Ti$_2$TcAl (#225), O$_{i}$ by r2SCAN meta-GGA => binding energy of one added O atom 3.96 eV, volume that one added O atom takes up 5.3 Å³, change of the cell's net moment with one O atom added 0.00 μB
Ho$_8$Cr$_7$O$_{28}$(NO$_4$) (#23) by HSEsol (remark: 4f levels left out) => calculated band gap 1.94 eV
ThFe5 (P6/mmm) by the RPA on formation and cohesion (on r2SCAN's orbitals) => formation energy by the RPA -0.07 eV per atom
Ta4Fe4Si7 (I4/mmm), (211) surface by r2SCAN meta-GGA => surface energy 2.32 J/m²
YNiSi(101) (#62) by r2SCAN meta-GGA (remark: on (101), N next to Y, H to Ni and Y) => barrier to splitting adsorbed NH3 in r2SCAN 0.58 eV, energy of NH3's fragments side by side in r2SCAN -1.52 eV, transition-state energy for splitting NH3 in r2SCAN -0.387 eV
PdAl$_{31}$Bi$_{16}$P$_{16}$ (#5) by r2SCAN+rVV10 (remark: the magnetic order is undecided) => largest atomic moment 0.14 μB, magnetisation 0.01 T
MgBeSn$_2$As$_4$ (#82) by r2SCAN meta-GGA => density 4.77 g/cm³, energy above competing phases 23 meV/atom, cohesive energy 3.25 eV/atom
In$_2$Si$_2$O$_7$(20$\bar{1}$) (#12) by r2SCAN+rVV10 => surface energy 1.41 J/m²
Ba$_{17}$MgCr$_{12}$S$_{36}$ (#1) by r2SCAN meta-GGA => net magnetic moment 0.00 μB per atom
ZrCuGa2 (P4/mmm) by r2SCAN meta-GGA => bulk modulus 121 GPa
Sc$_2$In$_4$O$_9$ (#165) by HSE06 hybrid DFT => strongest Raman line above 50 cm⁻¹ in HSE06 385 cm⁻¹, scattering efficiency of the strongest Raman line above 50 cm⁻¹ in HSE06 72.1 10⁻⁹ per cm and steradian, scattering efficiency of all the Raman lines above 50 cm⁻¹, longitudinal ones aside, in HSE06 224.9 10⁻⁹ per cm and steradian, share of the strongest Raman line in the spectrum's area, in HSE06 32 %, highest vibration at Γ, without the longitudinal shift, in HSE06 652 cm⁻¹
Ca2MnAlO5 (Ima2), temperature: 1000 by self-consistent phonons (a learned potential corrected by r2SCAN, on DFT's structure as the potential relaxed it when warm) => lowest static frequency in the superlattice at 1000 K by SCPH in a potential corrected to r2SCAN 72 cm⁻¹, static frequency of the softest mode that doubles the cell at 1000 K by SCPH in a potential corrected to r2SCAN 72 cm⁻¹, static frequency of the lowest optical mode at Γ at 1000 K by SCPH in a potential corrected to r2SCAN 101 cm⁻¹, anharmonicity σ, with zero-point motion, at 1000 K by SCPH in a potential corrected to r2SCAN 0.39, volume at 1000 K by SCPH in a potential corrected to r2SCAN 12.35 Å³ per atom, vibrational free energy at 1000 K by SCPH in a potential corrected to r2SCAN -204.1 meV per atom